HISS run on an O vacancy with 2 N in place of 2 O beside it near the interface of amorphous Al2O3 on β-Ga2O3(-201), 1.1 Å into the amorphous Al2O3 from interface 1 (remark: one site in one model; a lower structure may be missing; involves a charge at which two N have bonded as N2 or its anion; the defect moves or rebonds away from this site; includes a wider rearrangement of the stack; not checked against measurements) finished: passivation reaction energy (negative if exothermic) exchanging atoms with N2 molecules and O2 molecules (Fermi level at mid-gap of β-Ga2O3) = 5.71 eV